DFT results

hybrid DFT (HSE06) gives an interstitial oxygen atom in α-gallium nitride (total magnetic moment 1 μB for q = +1 and 0 μB for q = 0) (remark: the same atoms are lower as another defect) a (0/+1) CTL above the VBM of 1.16 eV and a donor ionization energy (0/+1) of 2.06 eV. DFT-PBEsol gives w-Zn<sub>0.67</sub>Mg<sub>0.33</sub>O with 2.08% S on the anion sublattice (0 GPa, Zn<sub>32</sub>Mg<sub>16</sub>O<sub>47</sub>S quasirandom supercell, single configuration) (remark: not checked against measurements) a unit-cell dimension a of 3.256 Å and a lattice parameter c of 5.195 Å. optB88-vdW//r2SCAN+rVV10 predicts that the reaction [C6H5N]H* + Hf(NO3)4 → [C6H5N]Hf(NO3)3* + HNO3 at a full inhibitor layer of aniline (bound by aniline → C6H6N* + ½ H2; 5.4 per nm²) on Cu(111) (clean surface) (1.48 nm² supercell) (remark: not checked against measurements; a lower path may exist; from a constrained structure, not a true saddle) has an energy of the transition state with respect to the separated reactants of 7.53 eV and a transition-state energy relative to the adsorbed state of 8.20 eV. rev-vdW-DF2 gives the band of the symmetric C-H stretch of CH3 bonded to O (2 modes per cell) at the reacting site after the step O-H* + SiPh(OMe)3 → O-SiPh(OMe)2* + MeOH on α-cristobalite SiO<sub>2</sub>(101) with a single-silanol density of 4.9 nm⁻² (cell area 1.6 nm²) (remark: such values missed their lab check in r2SCAN+rVV10; the product may have lower forms) an intensity-weighted centroid of the harmonic frequencies of 2937 cm^-1. r2SCAN-D4//ωB97X-D3(BJ) gives the gas-phase dissociative ionization e⁻ + GeF4(py) → GeF4 + pyridine⁺ + 2 e⁻ (py: pyridine) (remark: not checked against measurements) a 0 K thermochemical limit for the reaction of 9.70 eV. PBEsol on HSE06 geometries predicts that ruthenium substituting for indium in bixbyite indium(III) oxide (#206) (charge +2, spin 3/2, on the In site with 6 O at a mean 2.18 Å, about S6 symmetry, nucleus: Ru with 6 O at 1.96 to 1.97 Å, part of the defect and with the most spin) (remark: not checked against measurements) has an e²Qq/h for ¹⁰¹Ru of 40.1 MHz. PBE0-D3(BJ)//ωB97X-D3(BJ) gives the gas-phase dissociative electron attachment e⁻ + SnCl2(OH2) → SnCl(OH2)⁻ (as loosely held pieces) + Cl (remark: not checked against measurements) a 0 K thermochemical limit for the reaction of 2.75 eV. RPBE//r2SCAN+rVV10 predicts that the ligand transfer F* + Sn(acac)2 → acac* + SnF(acac), which hands acac to a top Si atom (originally bonded to 3 N and 1 F) on β-Si3N4(0001) with 6.0 F and 6.0 NH per nm² (1.50 nm² cell) (remark: r2SCAN+rVV10 missed its lab check on barriers; a lower path may exist) has an intrinsic barrier from the adsorbed state of 2.82 eV, an E<sub>TS</sub> − E<sub>separated</sub> reactants of 3.26 eV, a backward barrier from the adsorbed product state of 1.63 eV and an effective barrier including desorption, defined as the largest rise from any state to a later state of 3.26 eV. PBEsol on rescaled r2SCAN geometries predicts that chlorine trapped by the copper vacancy in copper dialuminide (#140) (Cl coordination: 4 Al + 2 Cu, one Al relocated (Al site → Cu site)) (remark: not checked against measurements) has a binding energy E<sub>b</sub> between the vacancy and the Cl interstitial (zero-point vibrations omitted, positive if binding is favourable) of 0.63 eV and a trapping energy of interstitial chlorine at the vacancy (positive if trapping is favourable, including r2SCAN zero-point energy) of 0.64 eV. DFT (r2SCAN) gives C on O's site next to F on O's site in monoclinic HfO2 (P21/c) (charge -1, on the O site with 4 Hf at 2.14 to 2.25 Å and the O site with 3 Hf at 2.04 to 2.14 Å, atom: Hf with 5 O at 2.06 to 2.26 Å, 1 C at 2.11 Å and 1 F at 2.34 Å, 2.1 Å from the defect) a Hf Bader charge q (ground state) of 2.49 e and a shift in the QTAIM atomic charge of Hf from its value in the defect-free crystal of -0.16 e. RPBE//r2SCAN+rVV10 predicts that the reaction SnCl4(g) + H* → SnCl3* + HCl(g) (exchange with a surface group; the two bonds swap partners) at a surface Si atom on hydrogen-passivated silicon (001) surface with 2×1 periodicity (2.36 nm² surface cell) (remark: not checked against measurements; other bonds change too) has a reaction energy with both reactants and products at infinite separation of 0.20 eV, a product-complex energy relative to the separated reactants (products adsorbed, not yet desorbed) of 0.28 eV and a product desorption energy of -0.08 eV. r2SCAN+rVV10 with PBEsol's Born charges and ε∞ predicts that anatase TiO<sub>2</sub>:Ga (2 Ga replacing Ti, 1 O vacancy, 12-formula-unit cell) (minimum-energy configuration among those examined, no residual stress, sp. gr. C2/m, anatase parent-cell axes (a ≤ b), monodomain at constant strain and 0 K) (remark: this method missed its lab check) has a relative permittivity ε<sub>r</sub> in the b direction from the D–E chord between ±1 MV/cm of 38.9, an induced polarization ΔP along b at E = 1 MV/cm of 3.35 μC cm⁻² and an energy storage density at 1 MV/cm along b of 1.67 J/cm³. CCSD(T)//ωB97X-D3(BJ) gives the gas-phase dissociative electron attachment e⁻ + BH(NMe2) → B(NMe2) + H⁻ (remark: not checked against measurements) a 0 K thermochemical limit for the reaction of 2.19 eV. ωB97M-V//ωB97X-D3(BJ) gives the gas-phase dissociation Si(tBu)F3⁻ → Si(tBu)F2⁻ + F (remark: not checked against measurements; the ion is at best metastable; a dipole-bound anion wouldn't show in this basis) a dissociation energy D_0 of 4.32 eV. hybrid DFT (HSE06) gives phosphorus substituting for carbon paired with the carbon vacancy in 4H-silicon carbide (#186) (4H polytype, charge 0, spin 1/2, on the hexagonal site of C and the quasi-cubic site of C, about Cs symmetry, nucleus: Si with 4 C at 1.88 to 1.90 Å, 3.11 Å from the atom with the most spin, mean of 2 alike) (remark: this charge is never the stable one) a site spin magnetisation (Voronoi-cell integration) of 0.013 electrons, a site-projected net spin of s character (PAW sphere) of 0.001 electrons, a N<sub>p</sub>↑ − N<sub>p</sub>↓ in the atom's PAW sphere of 0.005 electrons and a d contribution to the site's PAW-sphere spin magnetisation of 0.004 electrons. HSE06 on r2SCAN geometries predicts that an O atom (neighbours In at 2.16 Å (which has 5 O), In at 2.27 Å (5 O), In at 2.29 Å (6 O), In at 2.38 Å (6 O); 2.02 Å from the defect) at an O vacancy (charge +2; the missing O was bonded to 3 In and 1 Ga; nearest metals In at 2.0 Å, In at 2.4 Å, In at 2.7 Å, Ga at 2.9 Å and In at 3.2 Å) in amorphous mixed oxide of indium, gallium and zinc in the atomic proportions 4:2:3 (remark: such values missed their lab check; a learned potential made the glass) has a ¹⁷O C_Q of 1.56 MHz and a quadrupole asymmetry parameter η of 0.12.